PBEsol predicts that a 2D slab of ScTeCl (uniaxial strain of +2% parallel to the shortest primitive vector) has a hole effective mass (harmonic mean over directions) of 1.520 m₀, a strain energy of 0.474 meV atom⁻¹ and a uniaxial membrane stress (negative in compression) of 0.183 N/m.